Relaxed structures from a DFT study of an O vacancy near the interface of orthorhombic HfO2(100) on amorphous SiO2

They can include metastable forms and reference structures, such as a clean host or a free molecule. Learned potentials proposed many of the starting structures, and made any amorphous part.

A periodic cell (Hf50O173Si37, charge +1, net moment 1 μB), relaxed in r2SCAN:
260
Lattice="11.2608 0 0 0.0512 11.2991 0 0 0 25.829" pbc="T T T"
O 9.654 7.978 0
O 11.175 10.216 0.024
O 6.743 1.064 0.069
O 2.876 6.015 0.172
O 4.946 7.629 0.209
O 7.243 8.846 0.239
O 9.286 1.934 0.349
O 0.357 6.776 0.31
O 4.869 4.144 0.39
O 2.465 10.923 0.395
Hf 2.403 1.846 0.961
Hf 9.084 4.126 0.967
Hf 1.096 4.982 0.996
Hf 3.563 9.299 1.102
Hf 11.257 8.576 1.193
Hf 6.82 10.697 1.231
Hf 5.893 2.797 1.327
Hf 4.626 5.861 1.296
Hf 10.431 0.615 1.445
Hf 8.198 7.388 1.397
O 4.238 1.597 1.75
O 8.766 10.703 1.732
O 10.876 3.704 1.856
O 6.562 6.189 1.865
O 1.865 8.422 1.879
O 0.961 1.092 2.441
O 7.671 3.326 2.409
O 2.027 3.389 2.435
O 5.326 10.052 2.371
O 3.199 5.565 2.649
O 8.863 5.595 2.574
O 4.162 7.875 2.642
O 9.893 7.904 2.55
O 6.478 1.018 2.685
O 11.005 10.193 2.671
O 0.719 6.118 2.937
O 5.288 4.011 2.997
O 7.485 8.634 2.983
O 3.031 10.671 3.014
O 9.777 1.617 3.12
Hf 4.611 0.516 3.588
Hf 0.268 2.844 3.621
Hf 7.037 5.103 3.639
Hf 2.427 7.303 3.616
Hf 9.246 9.662 3.71
Hf 7.923 1.813 4.009
Hf 3.426 4.06 4.012
Hf 10.267 6.285 4.019
Hf 5.644 8.56 3.955
Hf 1.273 10.835 3.977
O 3.489 1.96 4.439
O 10.303 4.223 4.516
O 5.801 6.498 4.47
O 1.249 8.749 4.493
O 8.064 11.056 4.511
O 0.513 1.284 5.012
O 7.269 3.561 5.041
O 9.529 8.08 5.044
O 5.05 10.32 4.999
O 2.738 5.808 5.107
O 1.675 3.538 5.21
O 8.434 5.811 5.198
O 3.925 8.054 5.237
O 10.676 10.342 5.246
O 6.15 1.299 5.284
O 4.657 4.249 5.711
O 0.172 6.512 5.725
O 6.918 8.791 5.679
O 2.458 11.043 5.714
O 9.121 2.021 5.753
Hf 2.297 1.795 6.265
Hf 9.068 4.076 6.282
Hf 4.553 6.327 6.267
Hf 0.074 8.604 6.258
Hf 6.824 10.859 6.262
Hf 10.322 0.632 6.598
Hf 5.836 2.87 6.647
Hf 8.084 7.403 6.586
Hf 3.64 9.642 6.601
Hf 1.358 5.115 6.652
O 6.395 6.204 7.102
O 1.912 8.52 7.126
O 4.115 1.729 7.167
O 10.896 3.953 7.157
O 8.639 10.78 7.151
O 0.834 1.132 7.577
O 9.865 7.931 7.626
O 5.396 10.203 7.63
O 7.609 3.427 7.699
O 3.148 5.639 7.679
O 8.746 5.664 7.817
O 4.265 7.943 7.841
O 10.999 10.173 7.801
O 6.505 1.152 7.934
O 1.987 3.374 7.909
O 0.765 6.235 8.343
O 7.497 8.522 8.333
O 9.739 1.731 8.418
O 5.235 3.933 8.415
O 3.071 10.774 8.366
Hf 4.727 0.642 8.932
Hf 0.184 2.874 8.928
Hf 6.917 5.2 8.891
Hf 2.499 7.402 8.864
Hf 9.189 9.705 8.859
Hf 1.222 10.783 9.131
Hf 10.167 6.402 9.167
Hf 7.899 1.919 9.326
Hf 3.411 4.028 9.332
Hf 5.678 8.67 9.279
O 1.208 8.727 9.649
O 5.666 6.571 9.677
O 10.268 4.329 9.808
O 8.225 11.211 9.936
O 3.512 1.949 9.964
O 0.628 1.217 10.086
O 2.713 5.819 10.242
O 9.555 8.143 10.218
O 5.14 10.435 10.225
O 10.662 10.345 10.334
O 7.264 3.704 10.386
O 8.37 5.957 10.377
O 3.862 8.174 10.529
O 6.15 1.453 10.589
O 1.587 3.533 10.598
O 4.622 4.289 11.04
O 11.253 6.545 11.006
O 6.959 8.912 10.96
O 9.103 2.2 11.135
O 2.252 10.808 11.11
Hf 4.439 6.385 11.428
Hf 0.121 8.641 11.418
Hf 2.166 1.551 11.483
Hf 9.003 4.264 11.469
Hf 6.706 10.924 11.638
Hf 9.948 0.412 11.652
Hf 1.223 5.26 11.834
Hf 8.203 7.535 11.828
Hf 5.891 3.044 12.075
O 6.355 6.329 12.149
O 1.801 8.216 12.31
Hf 3.326 9.472 12.308
O 10.805 3.985 12.492
O 0.286 1.478 12.591
O 8.438 11.032 12.561
O 2.995 5.805 12.815
O 3.461 1.01 12.937
O 9.871 8.158 12.87
O 10.968 10.296 12.913
O 8.764 5.785 12.969
O 6.082 1.264 13.098
O 5.163 10.351 13.056
O 1.887 3.291 13.23
O 7.458 3.777 13.198
O 4.599 7.714 13.166
Si 0.277 2.87 13.385
O 7.276 8.234 13.542
O 4.542 3.428 13.566
Si 6.084 7.193 13.565
Si 4.782 0.511 13.744
O 0.784 5.848 13.763
Si 10.309 9.268 13.993
Si 7.805 5.121 14.12
O 2.714 9.86 14.195
Si 3.155 3.53 14.339
Si 2.263 6.132 14.305
O 6.474 5.972 14.611
O 10.982 2.676 14.845
O 0.302 8.733 14.849
O 9.163 9.599 15.096
O 2.884 4.893 15.156
O 2.524 7.436 15.202
Si 1.877 8.928 15.197
O 4.751 0.68 15.379
O 2.837 2.364 15.429
O 8.692 4.93 15.462
O 0.365 0.277 15.956
Si 11.029 1.755 16.166
Si 4.081 1.849 16.304
O 9.483 7.322 16.387
O 5.049 3.158 16.501
O 9.487 1.548 16.613
Si 9.168 8.906 16.569
Si 9.405 5.738 16.68
O 1.778 9.525 16.738
O 10.811 5.006 17.032
Si 0.513 10.453 17.144
O 0.578 2.614 17.274
O 7.491 3.061 17.32
O 7.737 9.081 17.377
O 10.371 9.643 17.391
Si 6.032 3.593 17.703
O 3.614 1.447 17.826
Si 8.695 2.164 17.868
Si 11.09 3.795 18.084
O 6.093 5.16 18.131
O 8.638 5.553 18.081
O 0.672 0.024 18.514
O 9.739 3.095 18.697
O 8.078 0.968 18.751
Si 7.059 8.843 18.842
O 5.536 2.769 19.014
Si 7.354 5.774 18.989
O 5.42 8.93 19.101
Si 4.197 1.935 19.259
O 0.736 4.273 19.31
O 7.328 7.34 19.325
O 1.234 6.863 19.641
O 7.706 9.913 19.868
O 4.672 0.541 20.004
Si 0.24 10.92 19.999
Si 8.333 0.059 20.052
O 0.492 9.341 20.051
Si 1.185 5.399 20.341
O 3.036 8.691 20.344
O 9.965 11.24 20.323
O 3.285 2.659 20.391
O 7.488 5.005 20.401
Si 1.481 8.191 20.528
Si 4.645 8.588 20.488
O 2.684 5.127 20.868
O 1.077 0.399 21.11
O 5.115 4.307 21.22
O 7.643 0.794 21.334
O 5.15 7.315 21.311
Si 3.583 3.926 21.424
Si 4.364 11.203 21.377
O 0.221 5.462 21.644
O 4.997 9.802 21.589
Si 6.616 4.602 21.699
O 1.054 7.902 22.06
Si 8.262 2.008 22.253
O 7.243 3.26 22.325
O 3.311 0.514 22.381
Si 1.658 0.704 22.571
O 6.527 5.767 22.823
Si 0.456 6.575 22.813
Si 5.455 6.978 22.89
O 3.355 3.693 23.009
O 1.376 2.182 23.116
O 4.081 6.636 23.634
O 10.352 6.728 23.65
O 6.127 8.231 23.688
O 1.282 10.893 23.655
O 8.306 1.425 23.772
O 1.625 6.191 23.835
Si 2.499 2.883 24.133
Si 2.821 6.944 24.654
O 3.288 1.729 24.91
O 2.666 8.482 25.118
Si 7.957 1.933 25.248
Si 5.86 8.675 25.214
Si 10.151 6.428 25.253
Si 1.163 11.063 25.256
O 1.878 3.589 25.493
O 10.648 4.786 25.517
O 7.436 3.424 25.588
O 5.19 10.101 25.587
O 0.592 1.234 25.743
O 8.601 5.888 25.796

A periodic cell (Hf50O173Si37, charge +1, net moment 1 μB), relaxed in r2SCAN:
260
Lattice="11.2608 0 0 0.0512 11.2991 0 0 0 25.829" pbc="T T T"
O 9.636 7.982 0.018
O 11.187 10.216 -0.002
O 6.668 1.073 0.159
O 9.264 1.863 0.218
O 2.863 6.015 0.161
O 4.923 7.639 0.223
O 0.341 6.774 0.319
O 7.235 8.837 0.274
O 4.857 4.15 0.41
O 2.471 10.925 0.396
Hf 9.065 4.12 0.941
Hf 2.392 1.85 0.965
Hf 1.083 4.971 0.977
Hf 3.544 9.288 1.099
Hf 11.248 8.584 1.186
Hf 4.607 5.874 1.301
Hf 6.801 10.674 1.273
Hf 10.421 0.612 1.422
Hf 5.847 2.795 1.369
Hf 8.194 7.378 1.415
O 8.758 10.706 1.733
O 4.208 1.602 1.8
O 10.854 3.664 1.818
O 6.548 6.186 1.874
O 1.852 8.413 1.882
O 0.945 1.084 2.438
O 7.66 3.309 2.396
O 2.002 3.388 2.437
O 5.298 10.035 2.387
O 8.857 5.578 2.562
O 4.146 7.859 2.647
O 9.891 7.899 2.558
O 6.452 0.998 2.726
O 3.188 5.553 2.651
O 10.994 10.194 2.656
O 0.708 6.092 2.935
O 5.279 3.998 3.028
O 7.473 8.644 2.986
O 3.012 10.659 3.024
O 9.754 1.612 3.092
Hf 4.585 0.502 3.614
Hf 0.249 2.834 3.61
Hf 7.029 5.091 3.642
Hf 2.41 7.29 3.618
Hf 9.243 9.658 3.712
Hf 7.91 1.799 4.013
Hf 3.406 4.053 4.022
Hf 10.259 6.275 4.018
Hf 5.629 8.546 3.965
Hf 1.256 10.83 3.977
O 3.474 1.956 4.457
O 10.286 4.21 4.505
O 5.795 6.486 4.474
O 1.23 8.737 4.489
O 8.06 11.046 4.521
O 0.496 1.28 5.008
O 7.259 3.549 5.04
O 9.517 8.073 5.046
O 5.038 10.305 5.013
O 2.726 5.798 5.111
O 1.657 3.53 5.212
O 8.426 5.8 5.194
O 3.913 8.041 5.239
O 10.668 10.334 5.243
O 6.14 1.285 5.303
O 9.115 2.01 5.749
O 4.641 4.238 5.721
O 0.161 6.498 5.723
O 6.906 8.778 5.683
O 2.446 11.035 5.716
Hf 2.285 1.788 6.27
Hf 9.058 4.064 6.282
Hf 4.545 6.316 6.273
Hf 0.064 8.593 6.258
Hf 6.816 10.845 6.272
Hf 10.312 0.622 6.601
Hf 8.076 7.391 6.588
Hf 3.628 9.631 6.606
Hf 5.823 2.859 6.654
Hf 1.347 5.104 6.656
O 6.388 6.189 7.103
O 1.903 8.504 7.123
O 4.101 1.718 7.177
O 10.885 3.941 7.156
O 8.632 10.771 7.154
O 0.822 1.12 7.58
O 9.858 7.918 7.627
O 5.387 10.19 7.638
O 7.601 3.413 7.698
O 3.139 5.626 7.682
O 8.739 5.652 7.816
O 4.257 7.93 7.841
O 10.991 10.16 7.799
O 6.494 1.14 7.943
O 1.976 3.363 7.913
O 0.757 6.222 8.345
O 7.49 8.511 8.332
O 9.73 1.72 8.418
O 5.229 3.92 8.422
O 3.061 10.76 8.369
Hf 4.718 0.627 8.94
Hf 0.175 2.862 8.932
Hf 6.912 5.186 8.895
Hf 2.494 7.388 8.866
Hf 9.182 9.691 8.861
Hf 1.212 10.773 9.133
Hf 10.159 6.389 9.168
Hf 7.891 1.906 9.33
Hf 3.404 4.012 9.339
Hf 5.671 8.657 9.282
O 1.201 8.715 9.644
O 5.66 6.557 9.676
O 10.26 4.316 9.809
O 8.216 11.197 9.935
O 3.504 1.935 9.971
O 0.618 1.207 10.093
O 2.709 5.805 10.244
O 9.551 8.129 10.218
O 5.13 10.42 10.233
O 10.655 10.332 10.332
O 7.26 3.69 10.389
O 8.366 5.943 10.378
O 3.857 8.158 10.523
O 6.144 1.438 10.595
O 1.582 3.52 10.604
O 4.617 4.273 11.047
O 11.249 6.53 11.006
O 6.957 8.899 10.957
O 9.098 2.186 11.139
O 2.24 10.795 11.109
Hf 4.435 6.371 11.429
Hf 0.121 8.627 11.415
Hf 2.161 1.534 11.492
Hf 8.999 4.249 11.472
Hf 6.705 10.909 11.641
Hf 9.949 0.4 11.655
Hf 1.222 5.249 11.837
Hf 8.202 7.524 11.829
Hf 5.884 3.025 12.083
O 6.353 6.323 12.145
O 1.803 8.195 12.298
Hf 3.327 9.459 12.302
O 10.806 3.971 12.493
O 0.279 1.465 12.6
O 8.44 11.014 12.56
O 2.999 5.782 12.82
O 3.461 0.98 12.938
O 9.872 8.145 12.869
O 10.977 10.28 12.906
O 8.758 5.772 12.968
O 6.081 1.242 13.104
O 5.167 10.328 13.054
O 1.898 3.261 13.234
O 7.45 3.767 13.2
O 4.594 7.705 13.158
Si 0.283 2.861 13.389
O 7.274 8.224 13.542
O 4.541 3.396 13.576
Si 6.078 7.188 13.56
Si 4.783 0.485 13.748
O 0.788 5.824 13.767
Si 10.32 9.254 13.99
Si 7.792 5.115 14.118
O 2.719 9.834 14.188
Si 2.268 6.1 14.311
Si 3.157 3.49 14.358
O 6.458 5.963 14.604
O 0.312 8.71 14.841
O 11.021 2.686 14.86
O 9.182 9.602 15.091
O 2.881 4.859 15.164
O 2.534 7.408 15.199
Si 1.888 8.9 15.191
O 4.752 0.639 15.383
O 2.846 2.326 15.454
O 8.673 4.938 15.463
O 0.42 0.281 15.958
Si 11.081 1.756 16.174
Si 4.094 1.801 16.327
O 9.5 7.329 16.388
O 5.061 3.114 16.494
O 9.533 1.535 16.597
Si 9.191 8.916 16.568
Si 9.412 5.743 16.666
O 1.796 9.498 16.728
O 10.816 4.996 16.983
Si 0.554 10.45 17.142
O 0.606 2.625 17.295
O 7.503 3.013 17.298
O 7.753 9.088 17.361
O 10.396 9.661 17.387
Si 6.049 3.562 17.684
Si 8.726 2.144 17.843
O 3.676 1.391 17.862
Si 11.088 3.815 18.069
O 6.123 5.138 18.066
O 8.671 5.549 18.084
O 0.756 0.025 18.498
O 8.139 0.92 18.716
O 9.746 3.094 18.677
Si 7.111 8.848 18.845
Si 7.356 5.756 18.949
O 5.56 2.785 19.02
O 5.513 9.076 19.189
Si 4.248 1.903 19.298
O 0.685 4.365 19.296
O 7.284 7.317 19.274
O 1.344 6.931 19.68
O 7.945 9.818 19.842
Si 8.486 -0.001 19.978
Si 0.37 10.961 20.007
O 4.794 0.599 20.112
O 0.568 9.379 20.083
O 10.044 0.03 20.319
O 3.296 2.666 20.379
O 7.468 4.985 20.373
Si 1.123 5.47 20.351
O 3.122 8.787 20.444
Si 1.583 8.255 20.583
Si 4.734 8.765 20.592
O 2.535 5.082 20.997
O 1.212 0.441 21.1
O 5 4.486 21.069
O 7.725 0.683 21.25
O 5.214 7.425 21.343
Si 3.54 3.931 21.415
Si 4.724 0.153 21.639
Si 6.494 4.627 21.6
O 0.1 5.597 21.603
O 5.165 9.921 21.697
O 1.105 7.955 22.104
O 6.951 3.155 22.154
O 3.44 0.558 22.443
Si 7.163 1.613 22.373
Si 1.807 0.712 22.565
O 6.478 5.713 22.797
Si 0.438 6.638 22.811
Si 5.46 6.984 22.894
O 3.492 3.663 23.02
O 1.48 2.189 23.118
O 4.071 6.663 23.625
O 1.353 10.914 23.641
O 7.91 1.342 23.75
O 10.346 6.791 23.669
O 6.182 8.176 23.738
O 1.602 6.181 23.822
Si 2.584 2.889 24.143
Si 2.799 6.944 24.639
O 3.365 1.759 24.966
O 2.641 8.478 25.122
Si 5.865 8.664 25.236
Si 1.181 11.065 25.235
Si 7.856 1.908 25.27
Si 10.14 6.44 25.256
O 1.897 3.592 25.481
O 10.633 4.791 25.502
O 7.404 3.419 25.58
O 5.199 10.098 25.588
O 0.605 1.235 25.733
O 8.588 5.889 25.792

A periodic cell (Hf50O173Si37, charge +2), relaxed in r2SCAN:
260
Lattice="11.2608 0 0 0.0512 11.2991 0 0 0 25.829" pbc="T T T"
O 9.66 7.953 -0.001
O 6.731 1.019 0.106
O 11.134 10.2 0.062
O 2.88 5.99 0.166
O 4.955 7.596 0.206
O 7.254 8.834 0.229
O 9.309 1.903 0.335
O 0.376 6.765 0.291
O 4.892 4.146 0.37
O 2.426 10.891 0.381
Hf 2.381 1.816 0.984
Hf 9.088 4.124 0.966
Hf 1.11 4.971 1.012
Hf 3.55 9.299 1.115
Hf 11.247 8.548 1.215
Hf 5.853 2.787 1.346
Hf 4.623 5.846 1.315
Hf 6.815 10.644 1.289
Hf 8.193 7.369 1.391
Hf 10.431 0.588 1.482
O 4.218 1.597 1.776
O 8.762 10.706 1.756
O 10.87 3.697 1.851
O 6.564 6.181 1.865
O 1.863 8.405 1.87
O 7.652 3.307 2.384
O 2.006 3.366 2.442
O 5.288 10.035 2.388
O 0.952 1.072 2.463
O 3.154 5.542 2.63
O 8.859 5.575 2.559
O 4.155 7.844 2.637
O 9.866 7.891 2.555
O 6.455 0.996 2.702
O 10.996 10.17 2.69
O 0.697 6.12 2.922
O 7.457 8.666 2.943
O 5.266 4.024 2.979
O 3.011 10.661 3.007
O 9.764 1.618 3.124
Hf 4.592 0.504 3.612
Hf 0.251 2.835 3.633
Hf 7.033 5.093 3.639
Hf 2.417 7.291 3.619
Hf 9.234 9.652 3.725
Hf 7.908 1.799 4.014
Hf 3.404 4.051 4.017
Hf 10.254 6.275 4.025
Hf 5.629 8.546 3.963
Hf 1.264 10.822 3.996
O 3.476 1.957 4.446
O 10.289 4.216 4.512
O 5.795 6.486 4.46
O 1.24 8.736 4.491
O 8.055 11.05 4.516
O 0.497 1.277 5.023
O 7.253 3.548 5.027
O 9.515 8.067 5.043
O 5.035 10.306 5.007
O 2.727 5.798 5.1
O 1.658 3.532 5.207
O 8.42 5.8 5.188
O 3.915 8.042 5.234
O 6.133 1.287 5.287
O 10.667 10.331 5.252
O 4.646 4.242 5.702
O 0.163 6.503 5.717
O 6.915 8.783 5.663
O 2.454 11.039 5.715
O 9.107 2.013 5.751
Hf 2.284 1.792 6.274
Hf 9.054 4.066 6.284
Hf 4.542 6.316 6.268
Hf 0.064 8.595 6.264
Hf 6.813 10.851 6.269
Hf 10.31 0.627 6.606
Hf 5.82 2.862 6.649
Hf 8.073 7.395 6.587
Hf 3.63 9.633 6.609
Hf 1.345 5.11 6.654
O 6.383 6.199 7.094
O 1.903 8.51 7.12
O 8.629 10.775 7.147
O 4.102 1.723 7.167
O 10.883 3.948 7.151
O 0.826 1.124 7.588
O 9.854 7.925 7.622
O 5.387 10.193 7.632
O 7.595 3.42 7.691
O 3.136 5.633 7.674
O 8.734 5.658 7.808
O 4.255 7.935 7.84
O 10.99 10.167 7.802
O 6.49 1.147 7.931
O 1.974 3.37 7.9
O 0.755 6.234 8.336
O 7.485 8.517 8.323
O 9.727 1.728 8.411
O 5.223 3.931 8.407
O 3.06 10.765 8.365
Hf 4.715 0.635 8.936
Hf 0.172 2.874 8.928
Hf 6.906 5.196 8.887
Hf 2.491 7.399 8.863
Hf 9.175 9.703 8.859
Hf 1.21 10.787 9.134
Hf 10.155 6.398 9.16
Hf 7.888 1.913 9.321
Hf 3.399 4.027 9.327
Hf 5.67 8.667 9.281
O 1.207 8.731 9.643
O 5.657 6.567 9.673
O 10.253 4.33 9.793
O 8.204 11.208 9.921
O 3.496 1.948 9.953
O 0.598 1.217 10.102
O 2.707 5.819 10.238
O 9.545 8.14 10.21
O 5.132 10.431 10.225
O 10.649 10.344 10.327
O 7.252 3.7 10.377
O 8.358 5.956 10.367
O 3.853 8.171 10.531
O 6.138 1.448 10.588
O 1.572 3.538 10.579
O 4.607 4.286 11.035
O 11.246 6.549 10.992
O 6.955 8.912 10.953
O 9.099 2.202 11.123
O 2.246 10.816 11.111
Hf 4.436 6.383 11.426
Hf 0.115 8.64 11.402
Hf 2.158 1.56 11.478
Hf 8.995 4.264 11.456
Hf 9.963 0.428 11.645
Hf 6.704 10.923 11.636
Hf 1.222 5.273 11.826
Hf 8.199 7.537 11.82
Hf 5.882 3.039 12.063
O 6.35 6.334 12.147
O 1.786 8.22 12.315
Hf 3.315 9.469 12.304
O 10.803 4.001 12.476
O 8.447 11.038 12.543
O 0.286 1.498 12.616
O 2.985 5.83 12.812
O 3.467 1.05 12.92
O 9.871 8.167 12.858
O 10.982 10.307 12.893
O 8.759 5.79 12.954
O 5.145 10.357 13.045
O 6.081 1.265 13.106
O 1.904 3.334 13.188
O 7.455 3.776 13.17
O 4.594 7.72 13.171
Si 0.295 2.909 13.376
O 7.273 8.242 13.536
O 4.568 3.471 13.57
Si 6.08 7.202 13.562
Si 4.77 0.517 13.734
O 0.774 5.869 13.757
Si 10.305 9.29 13.963
Si 7.792 5.117 14.091
O 2.697 9.883 14.194
Si 3.166 3.581 14.308
Si 2.249 6.168 14.302
O 6.481 5.98 14.608
O 11.066 2.776 14.865
O 0.277 8.775 14.864
O 2.886 4.932 15.146
O 9.145 9.627 15.05
O 2.491 7.469 15.216
Si 1.856 8.966 15.204
O 4.702 0.665 15.37
O 2.832 2.409 15.382
O 8.693 4.892 15.42
O 0.366 0.357 15.966
Si 11.106 1.865 16.184
Si 4.028 1.84 16.281
O 9.457 7.322 16.342
Si 9.157 8.907 16.5
O 9.556 1.709 16.634
O 5.076 3.07 16.565
Si 9.374 5.736 16.621
O 1.735 9.581 16.748
O 10.796 5.07 17.018
Si 0.458 10.506 17.125
O 0.658 2.716 17.303
O 7.706 9.051 17.29
O 10.324 9.667 17.361
O 7.502 3.024 17.52
O 3.433 1.466 17.758
Si 5.987 3.409 17.844
Si 8.816 2.235 17.946
O 8.543 5.515 17.983
Si 11.175 3.916 18.092
O 6 4.975 18.319
O 0.519 0.101 18.508
Si 7.065 8.776 18.742
O 8.305 0.955 18.794
O 9.856 3.187 18.773
O 5.472 2.424 19.05
Si 7.319 5.697 18.965
O 5.431 8.865 19.058
Si 4.017 1.736 19.245
O 0.87 4.544 19.219
O 7.295 7.28 19.262
O 1.782 7.041 19.798
O 7.711 9.851 19.776
O 4.078 0.237 19.856
O 0.697 9.413 20.007
Si 0.242 10.952 20.012
Si 8.453 11.242 20.006
Si 1.411 5.534 20.343
O 3.264 2.575 20.428
O 7.563 5.016 20.421
O 9.964 11.044 20.474
Si 4.924 8.652 20.57
Si 1.656 8.365 20.688
O 3.223 9.146 20.707
O 2.808 5.051 20.955
O 0.999 0.499 21.117
O 5.219 4.099 21.227
Si 3.932 10.747 21.208
O 7.661 0.719 21.283
O 5.173 7.3 21.347
Si 3.654 3.795 21.457
O 0.317 5.683 21.53
O 5.3 9.945 21.505
Si 6.66 4.6 21.674
O 1.1 8.076 22.162
O 7.442 3.273 22.285
O 3.192 0.198 22.398
Si 7.785 1.774 22.409
Si 1.623 0.667 22.597
O 6.533 5.713 22.827
Si 0.494 6.673 22.814
Si 5.474 6.94 22.941
O 1.451 2.168 23.127
O 3.48 3.604 23.053
O 4.1 6.586 23.647
O 10.378 6.735 23.634
O 6.144 8.203 23.703
O 1.103 10.903 23.663
O 8.243 1.297 23.817
O 1.658 6.207 23.797
Si 2.568 2.838 24.169
Si 2.84 6.931 24.667
O 3.321 1.671 24.952
O 2.696 8.472 25.1
Si 10.168 6.413 25.245
Si 5.86 8.659 25.233
Si 7.945 1.886 25.337
Si 1.106 11.049 25.27
O 7.441 3.389 25.544
O 1.914 3.56 25.506
O 10.66 4.774 25.507
O 5.188 10.08 25.611
O 0.571 1.228 25.766
O 8.606 5.87 25.774
